## monoclinic hafnium oxide (No. 14), scandium incorporated on the hafnium sublattice next to yttrium incorporated on the hafnium sublattice, charge -1, spin 1/2, about C1 symmetry, nucleus: Hf with 7 O at 2.03 to 2.22 Å, 2.22 Å from the atom with the most spin
DD-PBE0 on HSE06 geometries results
remark: this charge is never the stable one
net spin on the atom (in its Voronoi cell): -0.011 electrons

## carbon (No. 227), boron at an interstitial site, total spin moment of 0 μB in the +1 charge state and 1 μB in the 0 charge state, with a metastable structure in the +1 charge state
r2SCAN results
remark: such energies were too low in their lab check
vertical emission energy if radiative (electron capture at charge +1): 3.53 eV
vertical photoionization energy (electron release from charge 0): 3.77 eV
vertical emission energy if radiative (hole capture at charge 0): 0.59 eV
vertical photoionization energy (hole release from charge +1): 0.83 eV

## Si–O bond cleavage in Si(OH)$_{2}$F-OSi(OH)$_{3}$ (a cluster model of SiO$_{2}$) by HF$_{2}$⁻ in aqueous solution, 2 additional explicit H₂O, etchant at 1 mol L⁻¹, associative reaction path
ωB97M-V/SMD//B3LYP-D4 results
remark: this method missed its lab check
electronic energy of the reactant complex relative to the separated reactants: -79.8 kJ/mol
electronic energy of the first transition state relative to the separated reactants (Si-F forms): -53.1 kJ/mol
electronic energy of the intermediate relative to the separated reactants (adduct): -77.9 kJ/mol
electronic energy of the second transition state relative to the separated reactants (Si-O breaks and H transfer): -47.6 kJ/mol
electronic energy of the product complex relative to the separated reactants: -98.6 kJ/mol

## cluster of 2 Cu atoms on the 2×1-reconstructed Si(100) surface with one Cl adsorbed on each dimer atom, most favorable stacked or standing-up configuration
r2SCAN+rVV10 results
remark: an atom lies within the surface
net Bader charge on the cluster: 0.08 e
adhesion energy against the free cluster frozen in this shape (positive if bound): 3.00 eV

## step Si$_{2}$H$_{6}$* → SiH$_{3}$SiH$_{2}$* + H* on hfac-precovered Rh(211) (1.7 hfac/nm²), 1.78 nm² cell, hfac: hexafluoroacetylacetonate
rev-vdW-DF2 results
remark: the layer has a lower arrangement that the search missed; the search may have missed a lower arrangement of the layer; the saddle is mainly another motion than the bond's breaking
Si-H distance in the transition state (breaking bond): 1.63 Å
magnitude of the transition state's imaginary frequency (rigid slab): 86 cm-1
net Bader charge on the adsorbate in the transition state: 0.25 e
zero-point correction to the forward barrier: 0.00 eV

## reaction Ir(acac)3* → Ir(acac)2* + acac* on Ir(111) precovered with 3.1 C$_{2}$H$_{5}$ per nm², 1.61 nm² cell, acac: acetylacetonate
harmonic transition-state theory on rev-vdW-DF2 results
remark: this method missed its lab check on clean surfaces' barriers; DFT didn't follow the whole path; may be too fast, as any rise to the separated fragments isn't counted
log10 of the forward rate constant in s⁻¹ (200 °C): -3.9
log10 of the forward rate constant in s⁻¹ (300 °C): -1.0
log10 of the forward rate constant in s⁻¹ (400 °C): 1.0

## GaN(0001), with three Cl for every four top Ga atoms, recoil ejection of N from the surface, kick along the outward normal to the N atom, which has 4 N-Ga bonds to the surface and lies 2.76 Å below the highest atom, 1.05 nm² cell at 0 K
r2SCAN results
mean length of its N-Ga bonds to the surface (before the kick): 1.97 Å
Bader charge of the kicked N (before the kick): -1.56 e
mean Bader charge of the Ga bonded to it (before the kick): 1.61 e

## molybdenum (No. 229), substitutional-interstitial Cu-H pair (Cu on the Mo site), supercell, N$_{sites}$ = 108
r2SCAN results
remark: not checked against measurements; only an order of magnitude, with no vibrational entropy
log10 of the equilibrium pairing constant (the pairs' concentration over the product of the lone atoms', all per host atom, in dilute solution at 100 °C): 6.1
log10 of the equilibrium pairing constant (the pairs' concentration over the product of the lone atoms', all per host atom, in dilute solution at 400 °C): 3.6